Relaxed structures from a DFT study of interstitial C near the interface of nitrided SiO2 on the polar faces of 4H-SiC

They can include metastable forms and reference structures, such as a clean host or a free molecule. Learned potentials proposed many of the starting structures, and made any amorphous part.

A periodic cell (C84H3N13O62Si122, charge -2), relaxed in r2SCAN:
284
Lattice="11.0972 0 0 -0.4268 11.089 0 -0.4669 -0.38 26.8402" pbc="T T T"
C 7.995 0.714 0.55
C 2.031 2.073 0.716
C 3.285 7.299 0.702
C 0.205 7.96 0.696
C 10.135 2.95 0.803
C 6.344 6.523 0.756
N 5.009 1.388 0.926
C 1.218 5.069 0.867
N 8.379 8.795 0.889
N 5.41 9.576 0.867
N 2.452 10.259 0.944
N 10.547 10.98 0.901
N 7.099 3.617 0.975
N 4.197 4.295 0.975
N 9.253 5.832 1.009
Si 9.734 1.146 1.317
Si 5.03 7.861 1.281
Si 1.994 8.561 1.341
Si 10.048 9.299 1.31
Si 7.109 10.017 1.26
Si 1.581 0.336 1.365
Si 6.685 1.912 1.358
Si 3.761 2.599 1.369
Si 0.768 3.343 1.434
Si 8.781 4.145 1.44
Si 5.846 4.786 1.444
Si 2.947 5.524 1.434
Si 8.052 7.084 1.409
Si 4.142 10.768 1.366
Si -0.156 6.259 1.473
C 9.689 1.143 3.216
C 6.714 1.865 3.244
C 4.997 7.778 3.194
C 1.993 8.505 3.232
C 10.128 9.248 3.217
C 7.134 10.037 3.183
C 4.145 10.741 3.247
C 1.581 0.388 3.251
C 3.715 2.599 3.26
C 0.75 3.342 3.297
C 8.836 4.095 3.302
C 5.86 4.835 3.305
C 2.885 5.57 3.296
C -0.116 6.293 3.32
C 7.985 7.063 3.28
Si 6.281 0.146 3.879
Si 3.29 0.877 3.898
Si 0.304 1.614 3.896
Si 8.412 2.361 3.898
Si 5.428 3.096 3.907
Si 2.456 3.836 3.925
Si 10.552 4.568 3.935
Si 7.562 5.333 3.931
Si 4.585 6.069 3.912
Si 1.594 6.792 3.916
Si 9.696 7.544 3.915
Si 6.704 8.304 3.862
Si 3.714 9.012 3.864
Si 0.726 9.749 3.883
Si 8.841 10.498 3.855
C 6.281 0.141 5.77
C 3.293 0.878 5.785
C 0.305 1.615 5.782
C 8.418 2.357 5.783
C 5.431 3.096 5.788
C 2.449 3.838 5.802
C 10.555 4.572 5.808
C 7.565 5.325 5.805
C 4.579 6.066 5.792
C 1.592 6.795 5.798
C 9.697 7.539 5.795
C 6.701 8.286 5.761
C 3.717 9.008 5.761
C 0.733 9.747 5.773
C 8.842 10.491 5.754
Si 1.587 0.382 6.415
Si 9.696 1.122 6.412
Si 6.71 1.863 6.414
Si 3.724 2.603 6.428
Si 0.739 3.34 6.432
Si 8.843 4.084 6.426
Si 5.855 4.828 6.423
Si 2.873 5.566 6.433
Si -0.118 6.304 6.431
Si 7.985 7.053 6.422
Si 4.999 7.787 6.416
Si 2.014 8.519 6.42
Si 10.122 9.265 6.414
Si 7.134 10.003 6.404
Si 4.147 10.732 6.408
C 1.59 0.382 8.29
C 9.699 1.12 8.288
C 6.709 1.864 8.285
C 3.725 2.603 8.301
C 0.74 3.34 8.303
C 8.842 4.085 8.293
C 5.852 4.826 8.294
C 2.87 5.56 8.307
C -0.118 6.303 8.302
C 7.987 7.049 8.3
C 4.999 7.779 8.294
C 2.015 8.518 8.3
C 10.123 9.266 8.29
C 7.134 9.997 8.286
C 4.147 10.728 8.29
Si -0.111 -0.104 8.943
Si 7.989 0.633 8.928
Si 5.003 1.366 8.93
Si 2.019 2.1 8.949
Si 10.123 2.85 8.93
Si 7.132 3.593 8.931
Si 9.272 5.81 8.943
Si 6.279 6.549 8.942
Si 0.301 8.032 8.946
Si 8.42 8.775 8.938
Si 5.427 9.497 8.938
Si 2.438 10.241 8.947
Si 4.152 4.33 8.951
Si 1.161 5.07 8.954
Si 3.292 7.283 8.952
C -0.105 -0.098 10.829
C 7.986 0.633 10.805
C 5.004 1.358 10.804
C 2.022 2.095 10.823
C 10.122 2.85 10.794
C 7.133 3.595 10.796
C 4.158 4.329 10.835
C 1.162 5.07 10.83
C 9.273 5.812 10.819
C 6.282 6.547 10.827
C 3.288 7.275 10.838
C 0.291 8.034 10.82
C 8.422 8.783 10.822
C 5.423 9.482 10.825
C 2.438 10.232 10.835
Si 9.701 1.135 11.434
Si 6.706 1.877 11.428
Si 7.999 7.05 11.442
Si 7.125 10 11.447
Si 4.149 10.723 11.447
Si 1.601 0.381 11.506
Si 3.73 2.595 11.45
Si 0.724 3.342 11.459
Si 8.856 4.082 11.454
Si 5.873 4.819 11.472
Si 2.864 5.547 11.491
Si -0.12 6.295 11.499
Si 4.992 7.752 11.487
Si 1.99 8.501 11.471
Si 10.13 9.28 11.478
C 9.693 1.138 13.29
C 6.703 1.88 13.29
C 3.759 2.589 13.313
C 0.74 3.315 13.279
C 8.84 4.073 13.3
C 8.005 7.066 13.298
C 1.986 8.483 13.332
C 7.108 10.004 13.325
C 4.148 10.707 13.325
C 1.613 0.367 13.438
C 5.9 4.837 13.376
C 2.871 5.518 13.373
C -0.122 6.326 13.352
C 4.982 7.731 13.398
C 10.115 9.317 13.383
Si 6.259 0.162 13.927
Si 8.422 2.38 13.899
Si 2.424 3.759 13.943
Si 7.647 5.338 13.927
Si 3.686 8.981 13.917
Si 8.796 10.541 13.937
Si 3.341 0.882 13.969
Si 0.298 1.641 13.976
Si 5.454 3.124 13.974
Si 4.563 5.978 14.04
Si 9.703 7.58 13.952
Si 6.707 8.266 13.962
Si 10.576 4.543 14.096
Si 1.574 6.733 14.051
Si 0.739 9.716 14.068
H 0.212 1.639 15.449
H 6.714 8.279 15.441
O 8.387 2.196 15.538
O 7.897 5.484 15.543
O 3.492 8.951 15.532
O 3.647 0.946 15.589
O 8.537 10.733 15.571
N 6.298 0.414 15.67
N 5.387 3.105 15.744
C 2.216 3.71 15.719
O 4.599 5.708 15.681
N 9.56 7.725 15.665
N 1.633 6.84 15.78
N 0.764 9.441 15.814
Si 7.921 0.765 16.164
Si 5.044 1.465 16.266
Si 2.14 8.404 16.287
C 1.4 4.385 16.355
Si 8.935 6.333 16.479
Si 5.006 4.505 16.721
Si -0.509 8.65 16.709
O 10.14 5.465 17.087
Si 0.668 5.928 17.129
O 6.128 5.199 17.694
O 8.041 6.996 17.651
O 0.21 7.559 17.659
O 7.906 0.878 17.75
O 2.693 8.432 17.805
O 4.867 1.486 17.884
O 4.017 3.951 17.922
O 9.883 9.577 17.855
Si 6.806 6.423 18.485
Si 3.979 2.565 18.736
O 1.202 5.618 18.714
O 5.797 7.67 18.747
O 0.18 0.681 18.874
O 2.473 2.009 18.931
Si 7.607 0.355 19.233
Si 9.998 10.418 19.208
Si 2.433 8.885 19.311
O 1.976 10.439 19.263
O 5.965 10.366 19.3
Si 1.666 0.766 19.52
O 8.515 10.708 19.719
Si 5.448 8.882 19.754
O 7.441 5.888 19.878
Si 0.668 6.432 19.995
O 7.447 1.694 20.132
O 10.121 6.298 20.131
O 1.401 7.903 20.09
O 3.87 8.894 20.062
O 4.586 2.688 20.231
O -0.414 9.824 20.6
Si 8.794 5.555 20.691
O 8.902 3.917 20.788
O 1.442 0.867 21.147
O 6.176 8.515 21.152
Si 7.92 2.727 21.29
O 1.157 5.736 21.404
Si 5.126 2.592 21.732
O 6.536 3.388 21.848
Si 0.209 10.706 21.82
O 5.471 1.07 22.197
O 8.546 6.085 22.202
O 7.616 10.46 22.159
O 8.649 1.888 22.487
Si 6.623 9.24 22.499
O 10.541 0.118 22.779
O 4.004 3.119 22.765
O 1.249 9.936 22.81
Si 8.979 0.381 22.988
Si 1.287 5.818 22.985
O 5.364 9.827 23.327
O 7.378 8.171 23.405
O 1.834 4.398 23.52
Si 7.727 6.608 23.459
O 2.356 6.938 23.459
Si 5.296 0.248 23.572
O 6.371 5.738 23.657
O -0.092 6.154 23.756
O 3.73 0.227 23.89
Si 3.181 3.685 24.02
Si 2.031 10.375 24.16
O 8.622 0.056 24.559
O 4.585 7.346 24.74
O 6.13 0.902 24.822
O 4.184 4.71 24.776
Si 5.289 5.884 24.833
O 8.62 6.527 24.791
Si 2.984 7.542 24.805
O 2.556 9.075 24.944
O 1.51 0.154 25.133
O 2.64 2.563 25.061
Si 10.114 6.068 25.096
O -0.054 2.178 25.213
O 8.268 2.397 25.36
Si 7.606 0.891 25.521
O 9.985 4.486 25.472
Si 1.426 1.675 25.681
Si 9.736 2.93 25.829
O 2.506 6.717 26.128
O -0.314 7.168 26.125
O 6.132 5.858 26.207
H 0.796 4.696 26.618

A periodic cell (C84H3N13O62Si122, charge -2), relaxed in r2SCAN:
284
Lattice="11.0972 0 0 -0.4268 11.089 0 -0.4669 -0.38 26.8402" pbc="T T T"
C 7.991 0.721 0.555
C 2.034 2.079 0.718
C 6.341 6.531 0.744
C 3.289 7.299 0.677
C 0.21 7.96 0.669
C 10.136 2.957 0.805
N 5.01 1.398 0.93
C 1.22 5.074 0.87
N 8.377 8.804 0.888
N 5.41 9.585 0.869
N 2.455 10.27 0.944
N 10.549 10.989 0.902
N 7.1 3.626 0.976
N 4.198 4.302 0.975
N 9.252 5.839 1.005
Si 9.734 1.153 1.322
Si 5.029 7.869 1.278
Si 1.998 8.566 1.322
Si 10.05 9.305 1.298
Si 7.108 10.026 1.265
Si 1.582 0.344 1.37
Si 6.686 1.922 1.363
Si 3.763 2.608 1.373
Si 0.77 3.35 1.437
Si 8.782 4.153 1.441
Si 5.846 4.796 1.442
Si 2.948 5.533 1.433
Si 8.05 7.091 1.403
Si 4.143 10.777 1.371
Si -0.155 6.266 1.465
C 9.688 1.155 3.222
C 4.996 7.792 3.195
C 1.996 8.515 3.222
C 10.13 9.258 3.211
C 7.134 10.05 3.19
C 1.581 0.4 3.255
C 6.714 1.878 3.251
C 3.716 2.612 3.265
C 0.75 3.354 3.3
C 8.836 4.107 3.305
C 5.86 4.849 3.306
C 2.886 5.584 3.297
C -0.116 6.308 3.316
C 7.983 7.075 3.277
C 4.146 10.755 3.253
Si 6.28 0.161 3.89
Si 3.29 0.891 3.905
Si 0.304 1.626 3.902
Si 8.412 2.374 3.906
Si 5.429 3.111 3.913
Si 2.457 3.85 3.928
Si 10.552 4.582 3.936
Si 7.562 5.348 3.934
Si 4.586 6.083 3.915
Si 1.594 6.807 3.916
Si 9.694 7.558 3.914
Si 6.703 8.317 3.866
Si 3.713 9.026 3.868
Si 0.726 9.759 3.881
Si 8.843 10.509 3.859
C 6.279 0.161 5.785
C 3.292 0.897 5.793
C 0.303 1.632 5.788
C 8.416 2.374 5.794
C 5.432 3.116 5.796
C 2.449 3.857 5.806
C 10.554 4.592 5.811
C 7.564 5.345 5.81
C 4.582 6.085 5.798
C 1.591 6.815 5.801
C 9.694 7.56 5.797
C 6.7 8.305 5.769
C 3.714 9.027 5.771
C 0.731 9.763 5.776
C 8.842 10.507 5.762
Si 1.584 0.398 6.421
Si 9.695 1.138 6.421
Si 6.709 1.884 6.432
Si 3.726 2.622 6.433
Si 0.739 3.359 6.436
Si 8.841 4.105 6.432
Si 5.856 4.847 6.435
Si 2.875 5.586 6.435
Si -0.122 6.326 6.432
Si 7.984 7.073 6.431
Si 4.999 7.808 6.424
Si 2.01 8.539 6.432
Si 10.122 9.283 6.426
Si 7.133 10.023 6.418
Si 4.144 10.753 6.425
C 1.585 0.401 8.297
C 9.696 1.14 8.298
C 6.708 1.89 8.311
C 3.727 2.627 8.303
C 0.739 3.363 8.309
C 8.838 4.111 8.299
C 5.854 4.847 8.311
C 2.874 5.587 8.306
C -0.126 6.331 8.302
C 7.986 7.072 8.314
C 4.998 7.807 8.304
C 2.007 8.543 8.317
C 10.123 9.289 8.31
C 7.131 10.023 8.302
C 4.142 10.757 8.312
Si 2.027 2.116 8.944
Si 10.112 2.873 8.931
Si 1.161 5.108 8.94
Si -0.114 -0.077 8.965
Si 7.989 0.659 8.952
Si 4.997 1.398 8.96
Si 7.139 3.62 8.957
Si 4.149 4.351 8.961
Si 9.272 5.831 8.959
Si 6.276 6.574 8.954
Si 3.292 7.312 8.96
Si 0.295 8.048 8.97
Si 8.417 8.801 8.955
Si 5.423 9.525 8.956
Si 2.43 10.269 8.97
C 7.988 0.666 10.835
C 4.991 1.405 10.844
C 2.035 2.107 10.809
C 10.112 2.877 10.788
C 7.147 3.627 10.838
C 4.154 4.355 10.845
C 1.161 5.118 10.8
C 9.272 5.833 10.842
C 6.277 6.575 10.837
C 3.286 7.311 10.842
C 8.417 8.811 10.838
C 5.416 9.52 10.846
C -0.111 -0.068 10.86
C 0.282 8.046 10.861
C 2.422 10.27 10.864
Si 0.748 3.365 11.348
Si 9.706 1.172 11.477
Si 6.703 1.907 11.462
Si 3.704 2.644 11.513
Si 8.87 4.107 11.502
Si 5.865 4.848 11.487
Si 2.862 5.578 11.482
Si -0.127 6.304 11.537
Si 7.993 7.077 11.454
Si 4.988 7.785 11.499
Si 1.988 8.534 11.488
Si 10.124 9.306 11.507
Si 7.123 10.032 11.469
Si 4.137 10.765 11.473
Si 1.583 0.422 11.559
C 0.796 3.337 13.094
C 9.699 1.185 13.348
C 6.696 1.915 13.321
C 2.874 5.58 13.346
C 7.993 7.092 13.304
C 1.978 8.524 13.345
C 7.109 10.039 13.347
C 4.13 10.759 13.349
C 3.702 2.667 13.411
C 8.892 4.107 13.394
C 5.893 4.861 13.383
C -0.137 6.298 13.441
C 4.979 7.767 13.41
C 10.108 9.336 13.41
C 1.575 0.421 13.536
Si 6.25 0.192 13.942
Si 7.638 5.362 13.926
Si 3.681 9.024 13.923
Si 3.311 0.938 14.02
Si 0.284 1.827 14.027
Si 8.419 2.409 13.958
Si 5.428 3.152 13.995
Si 2.275 3.928 14.043
Si 4.554 6.006 14.04
Si 1.594 6.755 14.03
Si 9.685 7.594 13.968
Si 6.702 8.296 13.976
Si 8.802 10.574 13.969
Si 0.727 9.74 14.107
Si -0.334 4.392 14.154
C 0.082 2.994 15.48
O 7.79 5.528 15.549
H 6.703 8.3 15.455
O 3.504 8.996 15.539
O 3.619 0.987 15.647
O 8.325 2.202 15.594
C 1.154 4.193 15.555
O 8.54 10.748 15.607
N 6.279 0.405 15.69
O 4.558 5.682 15.681
N 1.778 6.791 15.746
N 9.482 7.752 15.676
N 5.381 3.107 15.761
N 0.762 9.358 15.841
Si 7.896 0.754 16.195
Si 5.045 1.469 16.286
Si 2.178 8.371 16.272
H 10.679 2.774 16.413
Si 8.927 6.304 16.424
O 10.193 5.32 16.597
Si 4.978 4.491 16.724
Si -0.489 8.525 16.733
Si 0.778 5.683 16.812
O 0.186 7.315 17.556
O 6.07 5.157 17.739
O 7.893 0.835 17.783
O 3.897 3.903 17.839
O 8.174 6.781 17.76
O 2.716 8.391 17.783
O 4.895 1.494 17.908
O 9.948 9.407 17.937
O 1.164 5.358 18.487
Si 6.839 6.331 18.523
Si 3.95 2.548 18.724
O 5.899 7.641 18.731
O 0.197 0.562 18.883
O 2.478 1.909 18.93
Si 10.014 10.307 19.247
Si 7.609 0.279 19.256
Si 2.442 8.771 19.299
O 1.995 10.332 19.338
O 5.947 10.311 19.321
Si 1.68 0.667 19.537
O 8.515 10.605 19.708
Si 0.661 6.241 19.774
Si 5.466 8.809 19.757
O 7.399 5.771 19.934
O 1.386 7.723 19.937
O 10.113 6.112 19.988
O 3.883 8.74 20.05
O 7.461 1.605 20.172
O 4.57 2.729 20.21
Si 8.802 5.461 20.679
O -0.408 9.742 20.654
O 8.907 3.829 20.82
O 1.435 0.812 21.157
O 6.187 8.461 21.161
Si 7.919 2.649 21.323
O 1.142 5.636 21.273
Si 5.111 2.55 21.709
O 6.532 3.319 21.857
Si 0.215 10.654 21.852
O 5.429 1.013 22.152
O 8.599 6.069 22.171
O 7.639 10.405 22.175
O 8.648 1.83 22.528
Si 6.633 9.193 22.506
O 10.553 0.071 22.813
O 3.999 3.059 22.753
O 1.267 9.898 22.832
Si 1.283 5.772 22.863
Si 8.989 0.325 23.022
O 5.377 9.798 23.323
O 1.85 4.37 23.437
Si 7.76 6.561 23.437
O 2.333 6.905 23.387
O 7.383 8.119 23.408
Si 5.301 0.219 23.555
O 6.412 5.68 23.647
O -0.076 6.103 23.691
O 3.746 0.186 23.919
Si 3.176 3.661 23.989
Si 2.044 10.338 24.184
O 8.627 0.013 24.591
O 4.575 7.299 24.635
O 4.196 4.675 24.738
Si 2.973 7.484 24.746
O 6.149 0.896 24.784
Si 5.299 5.854 24.796
O 8.657 6.489 24.764
O 2.55 9.016 24.941
O 2.62 2.56 25.044
Si 10.159 6.043 25.055
O 1.528 0.129 25.152
O -0.061 2.137 25.215
O 8.277 2.382 25.356
Si 7.607 0.88 25.521
O 10.023 4.467 25.461
Si 1.427 1.658 25.682
Si 9.745 2.917 25.827
O 2.544 6.67 26.1
O -0.287 7.152 26.094
O 6.113 5.875 26.19
H 0.801 4.698 26.621

A periodic cell (C84H3N13O62Si122, charge +2), relaxed in r2SCAN:
284
Lattice="11.0972 0 0 -0.4268 11.089 0 -0.4669 -0.38 26.8402" pbc="T T T"
C 7.977 0.716 0.539
C 2.017 2.075 0.71
C 3.276 7.305 0.687
C 0.199 7.964 0.68
C 10.119 2.956 0.792
C 6.332 6.532 0.75
N 4.995 1.395 0.923
C 1.205 5.074 0.863
N 8.365 8.803 0.887
N 5.395 9.584 0.865
N 2.439 10.267 0.94
N 10.533 10.988 0.898
N 7.085 3.625 0.971
N 4.183 4.301 0.974
N 9.24 5.84 1.007
Si 7.094 10.025 1.244
Si 9.719 1.153 1.299
Si 6.672 1.919 1.341
Si 5.017 7.869 1.268
Si 1.983 8.568 1.322
Si 10.037 9.305 1.286
Si 1.566 0.342 1.352
Si 3.746 2.605 1.353
Si 0.753 3.347 1.418
Si 8.768 4.152 1.422
Si 5.832 4.794 1.429
Si 2.934 5.532 1.418
Si 8.039 7.093 1.396
Si 4.128 10.776 1.351
Si -0.168 6.266 1.458
C 9.673 1.152 3.213
C 6.699 1.875 3.241
C 4.982 7.79 3.193
C 1.981 8.515 3.228
C 10.115 9.257 3.211
C 7.119 10.046 3.183
C 4.13 10.752 3.246
C 1.566 0.397 3.25
C 3.7 2.609 3.259
C 0.734 3.351 3.293
C 8.821 4.105 3.298
C 5.845 4.845 3.303
C 2.87 5.581 3.294
C -0.13 6.304 3.317
C 7.97 7.074 3.279
Si 6.688 8.316 3.845
Si 3.699 9.024 3.849
Si 8.827 10.506 3.835
Si 6.265 0.158 3.864
Si 3.275 0.888 3.882
Si 0.289 1.623 3.878
Si 8.396 2.371 3.879
Si 5.413 3.106 3.89
Si 2.442 3.846 3.906
Si 10.537 4.578 3.915
Si 7.547 5.345 3.912
Si 4.571 6.081 3.894
Si 1.58 6.804 3.897
Si 9.681 7.555 3.896
Si 0.712 9.759 3.864
C 6.264 0.156 5.775
C 3.277 0.893 5.789
C 0.288 1.629 5.784
C 8.4 2.37 5.784
C 5.415 3.11 5.792
C 2.433 3.853 5.803
C 10.538 4.587 5.807
C 7.548 5.34 5.804
C 4.564 6.081 5.793
C 1.576 6.81 5.798
C 9.68 7.555 5.794
C 6.683 8.302 5.764
C 3.7 9.023 5.766
C 0.717 9.761 5.776
C 8.825 10.503 5.755
Si 1.571 0.396 6.394
Si 9.678 1.134 6.386
Si 6.693 1.877 6.397
Si 3.709 2.617 6.407
Si 0.724 3.354 6.402
Si 8.824 4.099 6.398
Si 5.838 4.843 6.402
Si 2.859 5.582 6.407
Si -0.135 6.321 6.401
Si 7.966 7.07 6.397
Si 4.982 7.804 6.397
Si 1.998 8.535 6.402
Si 10.106 9.28 6.392
Si 7.116 10.019 6.386
Si 4.13 10.747 6.392
C 1.574 0.399 8.299
C 9.681 1.136 8.289
C 6.692 1.881 8.299
C 3.708 2.622 8.31
C 0.723 3.359 8.306
C 8.821 4.103 8.293
C 5.832 4.843 8.301
C 2.856 5.581 8.308
C -0.138 6.325 8.301
C 7.966 7.069 8.301
C 4.978 7.799 8.302
C 1.996 8.536 8.313
C 10.106 9.284 8.298
C 7.115 10.018 8.294
C 4.129 10.747 8.302
Si -0.129 -0.085 8.919
Si 7.973 0.651 8.916
Si 4.985 1.383 8.919
Si 2.004 2.117 8.915
Si 10.1 2.864 8.884
Si 7.11 3.611 8.905
Si 4.132 4.349 8.932
Si 1.148 5.098 8.907
Si 9.249 5.833 8.903
Si 6.256 6.569 8.921
Si 3.276 7.303 8.937
Si 0.283 8.052 8.92
Si 8.398 8.796 8.917
Si 5.409 9.516 8.926
Si 2.422 10.259 8.934
C -0.122 -0.075 10.837
C 7.976 0.657 10.829
C 4.983 1.381 10.823
C 2.005 2.116 10.836
C 10.098 2.87 10.781
C 7.107 3.616 10.811
C 1.144 5.104 10.82
C 9.249 5.834 10.817
C 6.256 6.569 10.827
C 0.272 8.06 10.84
C 8.4 8.805 10.822
C 5.404 9.505 10.838
C 4.133 4.351 10.851
C 3.266 7.295 10.858
C 2.419 10.251 10.858
Si 0.713 3.365 11.327
Si 9.692 1.152 11.418
Si 6.686 1.891 11.426
Si 3.718 2.618 11.442
Si 8.815 4.097 11.367
Si -0.143 6.339 11.415
Si 7.962 7.082 11.415
Si 7.105 10.019 11.443
Si 4.136 10.744 11.448
Si 1.581 0.393 11.483
Si 5.845 4.852 11.459
Si 2.849 5.573 11.474
Si 4.975 7.778 11.481
Si 1.978 8.521 11.472
Si 10.096 9.307 11.458
C 0.687 3.374 13.229
C 9.702 1.172 13.339
C 6.686 1.906 13.301
C 3.724 2.616 13.345
C 8.818 4.091 13.309
C 7.965 7.094 13.284
C 7.094 10.03 13.337
C 4.136 10.73 13.342
C 5.878 4.86 13.381
C 2.834 5.541 13.431
C -0.158 6.352 13.4
C 4.954 7.752 13.413
C 1.958 8.497 13.361
C 10.091 9.344 13.376
C 1.598 0.395 13.478
Si 10.512 4.616 13.624
Si 6.253 0.181 13.949
Si 0.31 1.67 13.9
Si 8.388 2.375 13.922
Si 2.407 3.796 13.889
Si 7.598 5.387 13.907
Si 9.619 7.645 13.945
Si 3.673 9.008 13.93
Si 3.351 0.89 14.003
Si 5.446 3.151 13.992
Si 6.673 8.296 13.975
Si 8.773 10.553 13.951
Si 4.562 6.007 14.067
Si 1.567 6.768 14.08
Si 0.701 9.726 14.07
C 1.6 3.089 15.483
O 7.946 5.446 15.507
H 6.697 8.28 15.455
O 3.466 8.981 15.549
O 3.664 0.976 15.621
O 8.411 2.22 15.557
O 8.563 10.767 15.583
N 6.316 0.438 15.687
N 5.376 3.126 15.743
O 4.544 5.696 15.697
N 9.478 7.773 15.652
N 1.639 6.811 15.842
N 0.708 9.43 15.814
C 0.837 2.168 15.873
Si 7.93 0.781 16.208
Si 5.074 1.485 16.304
Si 2.122 8.461 16.297
Si 9.014 6.283 16.397
O 10.423 5.397 16.528
H 0.577 1.534 16.718
Si 5.02 4.516 16.745
Si 10.446 8.761 16.701
Si 0.622 6.235 17.155
O 6.141 5.184 17.703
O -0.015 7.636 17.691
O 7.932 0.909 17.777
O 3.911 3.938 17.817
O 8.313 6.663 17.762
O 2.55 8.444 17.818
O 9.734 9.669 17.827
O 4.93 1.544 17.911
Si 6.927 6.337 18.529
O 1.144 5.635 18.581
O 6.063 7.702 18.64
O 0.363 0.587 18.734
Si 4.01 2.606 18.768
O 2.534 1.975 18.939
Si 10.035 10.465 19.207
Si 7.644 0.415 19.293
O 6.073 10.347 19.307
Si 2.501 8.839 19.376
O 2.15 10.417 19.435
Si 1.762 0.721 19.572
Si 5.596 8.832 19.715
O 9.055 -0.168 19.779
O 7.444 5.803 19.946
O 4.003 8.717 19.932
Si 0.688 6.358 20.027
O 7.409 1.76 20.141
O 10.149 6.211 20.108
O 1.448 7.815 20.07
O 4.628 2.84 20.222
O -0.353 9.806 20.535
Si 8.816 5.523 20.771
O 8.94 3.897 20.878
O 1.378 0.885 21.142
O 6.266 8.441 21.12
Si 7.921 2.723 21.359
O 1.202 5.64 21.384
Si 5.129 2.638 21.753
Si 0.205 10.678 21.822
O 6.55 3.404 21.911
O 5.434 1.09 22.138
O 7.589 10.439 22.134
O 8.578 6.161 22.222
O 8.653 1.84 22.503
Si 6.607 9.213 22.488
O 10.515 0.03 22.758
O 3.979 3.137 22.751
O 1.274 9.923 22.773
Si 8.963 0.327 22.997
Si 1.294 5.784 22.996
O 5.294 9.814 23.204
O 2.347 6.928 23.431
Si 5.274 0.242 23.512
Si 7.727 6.629 23.495
O 7.335 8.183 23.451
O 1.826 4.378 23.555
O 6.395 5.723 23.661
O -0.101 6.136 23.722
O 3.715 0.238 23.854
Si 3.183 3.673 24.044
Si 2.034 10.37 24.146
O 8.615 0.007 24.561
O 4.584 7.332 24.696
O 6.136 0.862 24.759
O 4.199 4.692 24.782
Si 5.294 5.876 24.825
O 8.633 6.553 24.81
Si 2.986 7.534 24.78
O 2.562 9.069 24.92
O 1.498 0.142 25.11
O 2.65 2.542 25.071
Si 10.123 6.063 25.085
O -0.061 2.17 25.201
O 8.263 2.37 25.339
Si 7.594 0.869 25.498
O 9.973 4.481 25.456
Si 1.417 1.663 25.669
Si 9.726 2.922 25.808
O 2.515 6.715 26.113
O -0.291 7.155 26.114
O 6.13 5.877 26.204
H 0.781 4.699 26.612
